Simulation summary

HgBrCl (Pmmn), (001) surface
functional: r2SCAN+rVV10
E_vac − E_VBM (semilocal DFT): 7.15 eV
semilocal electron affinity χ = E_vac − EC: 5.41 eV